With r²SCAN+D3(BJ)-ATM, we obtain for Sr3Ca5N4F4 (space group Cm) (remark: doubtful: it includes the strain energy of another functional's geometry) a heat of formation of -2.2 eV atom⁻¹.